* monoclinic HfO2 [P21/c], lutetium dopant on a hafnium site next to an indium dopant on a hafnium site, charge -1, spin 1/2, about C1 symmetry, nucleus: Lu with 7 O at 2.15 to 2.30 Å, part of the defect, 2.23 Å from the atom with the most spin: DD-PBE0 on HSE06 geometries (remark: this charge is never the stable one) spin density integrated over the atom's Voronoi cell -0.001 electrons
* bare, unpassivated (110) GaAs, surface As atom (bonded to 3 Ga, and to Si of the adsorbate; 0.4 Å below the adsorbate-free surface's top heavy atom) beside reacted SiH2I2 (split into H2ISi (on As) and I (on Ga)), coverage 0.74 per nm²: r2SCAN on r2SCAN+rVV10 geometries (remark: other products may be lower) ground-state Bader charge of As -0.85 e, final-state partial charge on As from Bader analysis, including the charge of the core hole -0.95 e
* amorphous InGaZnO4 with 6.9 OH per nm², band of the symmetric Mo-O stretch of O bonded to Mo (one mode per cell) at the reacting site before the step O-H* + O-MoO2Cl* → (O)2MoO2* + HCl (earlier: MoO2Cl2 binds at O-H and loses Cl as HCl), 1.2 nm² cell: rev-vdW-DF2 (remark: one small patch, and a learned potential made the glass) average bond length for the stretching mode 1.712 Å
* gaseous Sb(iPr)Cl2, name: dichloro(isopropyl)antimony: G0W0@ωB97X-D3(BJ)//ωB97X-D3(BJ) (remark: not checked against measurements) binding energy of occupied level 14 counted down from the HOMO, degenerate levels counted once 22.7 eV, binding energy of occupied level 15 counted down from the HOMO, degenerate levels counted once 24.6 eV, binding energy of occupied level 16 counted down from the HOMO, degenerate levels counted once 24.9 eV, binding energy of occupied level 17 counted down from the HOMO, degenerate levels counted once 25.4 eV
* bare (0001)-oriented β-Si3N4 surface, C atom (bonded to 3 H and N; one of 6 alike) of intact adsorbed SiH(NMe2)3, coverage 0.67 per nm²: PBEsol ΔSCF on r2SCAN+rVV10 geometries (remark: its lab check passed, but had no case like this; the surface is metastable, as it has a lower form; at best metastable, as a reacted form is lower) C 1s binding energy (referenced to the vacuum level of the adsorbate-free surface, calibrated to one measured line) 291.56 eV
* Aurivillius-phase SrBi2Ta2O9 [Cmc21], Be on Bi's site: r2SCAN with HSE06 band edges (remark: the host's gap is unsure; the carriers probably lie mostly on the host's atoms; this method missed its lab check) (3+/1-) CTL above the VBM 1.10 eV, (3+/1-) CTL below the CBM 2.67 eV
* bare Cu(111), reaction BH3 → BH2* + H* (dissociative adsorption), 0.88 nm² cell: r2SCAN+rVV10 change in activation energy on including ZPE, with the adsorbed state as the initial state -0.09 eV, ΔZPE of the transition state relative to the separated reactants -0.04 eV, zero-point energy correction to the adsorption energy before reaction 0.04 eV, ZPE(product) − ZPE(separated reactants) -0.02 eV
* a-HfSiO4, reaction Si-O + H2S → Si-SH + H-O of one molecule with one Si-O bond, at one 1.66 Å bond picked as typical, with the attacked Si bonded to 4 O, and the leaving O to 1 Si and 2 Hf at angles of 100° and 101° to the bond: rev-vdW-DF2 on r2SCAN+rVV10 geometries (remark: the same calculation in r2SCAN+rVV10 missed its lab check on reaction energies; a learned potential made the glass; other bonds change too; the search is unsure in glasses with a metal) ΔE_rxn (vs. free molecule + empty glass, negative = favourable) 1.53 eV
* reaction Ti(CH3CH(CH3)O)4* → Ti(CH3CH(CH3)O)3(CH3C(CH3)O)* + H* on Si-terminated C54-TiSi2(111) precovered with 7.7 Cl per nm², 1.82 nm² cell: harmonic transition-state theory on RPBE//rev-vdW-DF2 (remark: the surface itself rearranges; an adsorbed state may be short-lived; the layer rearranges into a higher form than its reference, and a lower one may exist; may include a further rebuilding of the surface; may be too fast, as any rise to the separated fragments isn't counted; the reactant is unbound in this method, so this means little) log10 of the forward rate constant in s⁻¹ at 200 °C -20.3, log10 of the forward rate constant in s⁻¹ at 300 °C -15.0, log10 of the forward rate constant in s⁻¹ at 400 °C -11.3
* baddeleyite (ZrO2), yttrium dopant on a zirconium site next to a magnesium dopant on a zirconium site, charge 0, spin 1/2, about C1 symmetry, nucleus: Zr with 7 O at 2.11 to 2.28 Å, 3.12 Å from the atom with the most spin: PBEsol on HSE06 geometries (remark: the isotropic part is numerically unsure by about 3 MHz; the isotropic part lacks core polarization) a_iso(⁹¹Zr) 3.75 MHz
* amorphous In-Ga-Zn-O (In:Ga:Zn = 1:4:1), O vacancy with one H 4.3 Å away (charge 0; as H on metal; the missing O was bonded to 3 Ga; the metals nearest to the vacant site are Ga at 1.7 Å, Zn at 2.0 Å, In at 2.1 Å, Ga at 3.1 Å and Zn at 3.4 Å): HSE (remark: not checked against measurements; a learned potential made the glass) energy of charge state q minus the mean energy of states q−1 and q+1 (q is never stable when positive) 1.54 eV
* rhenium cluster (n = 3) on a bare TiC(100) substrate, lowest heaped or upright form: r2SCAN+rVV10 shortest intracluster Re–Re distance 2.29 Å, d_min(C_surf) 2.04 Å, net Bader charge of the cluster 0.76 e, μ_spin(cluster), Hirshfeld 0.1 μ_B, energy to detach the cluster from the support with its shape held frozen (positive if bound) 7.35 eV
* a-Y2Si2O7, reaction Y-O + NH3 → Y-NH2 + H-O of one molecule with one Y-O bond, at one 2.26 Å bond picked for a low transition state and for a low product, with the attacked Y bonded to 8 O, and the leaving O to 1 Si and 2 Y at angles of 98° and 141° to the bond: r2SCAN+rVV10 (remark: barely checked against measurements; a learned potential made the glass; other bonds change too; probably about 0.2 eV too low, to judge by coupled cluster on molecules; the search is unsure in glasses with a metal; the attacked bond doesn't fully break) transition-state energy relative to the gas-phase molecule and pristine glass -0.09 eV, activation energy Ea from the lowest-energy pre-reaction state at the bond 0.72 eV
* zb-AlN:Sb with Sb on 4.17% of cation sites, stress-free, one quasi-random Al46Sb2N48 cell: r2SCAN+rVV10 (remark: not checked against measurements) a-axis lattice constant 4.394 Å
* reaction Hacac* → acac* + H* on Al/Cu-terminated η2-CuAl(001) (axes b < c < a), Hacac: acetylacetone (enol), acac: acetylacetonate: RPBE//rev-vdW-DF2 (remark: not checked against measurements) reaction energy with each species adsorbed separately -0.51 eV
* near-interface Ga dangling bond backed by three N, Si3N4 on the polar faces of Al0.25Ga0.75N, 0.6 Å into the Al0.25Ga0.75N from interface 1, the metal face, (0001), of Al0.25Ga0.75N against Si3N4, total charge 0, reaction: Ga-H → bare Ga + H on a nearby anion: RPBE (remark: one path at one site in one model; a route with other bond changes is lower; not checked against measurements) barrier for the forward reaction 2.46 eV
* elementary step SiH2I2* → SiHI2* + H* on the Si termination of NbSi2(10-12) at 9.1 nm⁻² Cl precoverage, 1.53 nm² cell: rev-vdW-DF2 (remark: this method missed its lab check on clean surfaces' barriers; the surface itself rearranges; the layer rearranges into a lower form than its reference; it may split as it lands; the layer has a lower arrangement that the search missed; counts from the reactant's rearranged layer; the top may be too high, as its layer is in a higher form than the reactant's; the search may have missed a lower arrangement of the layer; may include a further rebuilding of the surface) activation energy from the adsorbed reactant 1.86 eV
* alpha-quartz SiO2, interstitial copper atom next to a magnesium dopant on a silicon site, charge -1, atom: Cu with 4 O at 1.98 to 2.53 Å, part of the defect: r²SCAN ground-state Bader charge of Cu 0.68 e
* bare Ru(0001), C atom (in C13H17HfO; bonded to H, 2 C and Hf, and to Ru of the surface; one of 2 alike) of reacted Hf(MeCp)2Me(OMe) (split into C13H17HfO (on Ru) and CH3 (on Ru)), coverage 0.63 per nm²: r2SCAN ΔSCF on r2SCAN+rVV10 geometries (remark: not checked against measurements; other products may be lower) core-level C 1s binding-energy shift (relative to C bonded to H, 2 C and Hf in gaseous Hf(MeCp)2Me(OMe), a mean over 4 such atoms, after adding the adsorbate-free surface's work function) -0.24 eV, initial-state part of the C 1s shift (relative to C bonded to H, 2 C and Hf in gaseous Hf(MeCp)2Me(OMe), a mean over 4 such atoms, after adding the adsorbate-free surface's work function) 2.10 eV, final-state (screening) part of the C 1s shift (relative to C bonded to H, 2 C and Hf in gaseous Hf(MeCp)2Me(OMe), a mean over 4 such atoms, after adding the adsorbate-free surface's work function) -2.34 eV
* H/Si(110) (H-capped everywhere but the reacting site), band of the antisymmetric deformation of CH3 bonded to Si (2 modes per cell) at the reacting site after the step SiH3CH3(g) → SiH2CH3* + H* (at two bonded surface atoms (bare Ge and bare Ge)), 1.3 nm² cell: GGA-PBEsol (remark: the product may have lower forms) intensity-weighted harmonic frequency ΣI_iω_i/ΣI_i 1375 cm⁻¹
* a-Zr2Al2O7, one Ne atom, at one cell's lowest site, centred 2.26 Å from the nearest atom of the undisturbed glass, closest contact Ne to O 2.45 Å, at rest: r2SCAN+rVV10 (remark: a learned potential made the glass) QTAIM charge of Ne -0.05 e, maximum displacement magnitude among the glass matrix atoms 0.21 Å, glass strain energy 0.08 eV
* rearranged form of bare β-Ga2O3(010), after replacing 7.3 O per nm² by 2 F each, reaction O(surface) + 2 HF(g) → 2 F(surface) + H2O(g), 1.37 nm² cell: r2SCAN+rVV10 (remark: not checked against measurements; a rebuilt layer, which a real surface needn't reach) incremental reaction energy, averaged from 5.1 per nm² up to this coverage -1.53 eV
* tin-doped InSb (F-43m) with a dopant concentration of 9.0×10²⁰ atoms/cm³ (6.25% of the indium replaced), periodic array of neutral dopants, at the undoped r2SCAN+rVV10 lattice, no spin-orbit coupling: HSE06 on r2SCAN geometries (remark: not checked against measurements; the sampled k-points may miss some valleys) electron Fermi energy (EF − Ec) with the donors replaced by host atoms and their electrons compensated by jellium 1.131 eV
* amorphous In-Zn oxide (In:Zn = 2:1), In atom (neighbours O at 2.01, 2.15, 2.35, 2.36 and 2.50 Å; H at 1.76 Å; nearest metal Zn at 3.07 Å; 1.76 Å from the defect) at an O vacancy holding one H (charge -1; as H on metal; the missing O was bonded to 3 In and 1 Zn; nearest metals In at 1.9 Å, In at 2.1 Å, In at 2.6 Å, Zn at 2.7 Å and In at 2.9 Å): r²SCAN (remark: such values missed their lab check, which had only other elements; a learned potential made the glass; it may ionize in a larger cell; metals trap two of the electrons, and in HSE06 such forms are almost never as stable as charge +1) ¹¹⁵In quadrupolar coupling constant C_Q -433 MHz, quadrupolar asymmetry 0.55